{"formula": "tetragonal Ba2HfO4 (barium hafnium oxide)", "sg": "I4/mmm", "xc": "DFT-PBE", "elastic stiffness c33 [GPa]": 183.0, "elastic stiffness c44 [GPa]": 46.24}
{"formula": "rhombohedral Pd-Fe compound PdFe", "sg": "R-3m", "xc": "MACE-MPA-0 (machine-learned potential)", "formation energy per atom [eV atom⁻¹]": 0.0}
{"formula": "rhombohedral ZnSiN2 (zinc silicon nitride)", "sg": "R3m", "xc": "mBJ", "direction-averaged hole mass mh (harmonic mean) [m_0]": 0.782}
{"formula": "TaAs", "sg": "Fm-3m", "xc": "DFT-PBE", "atomic volume [Å³ per atom]": 18}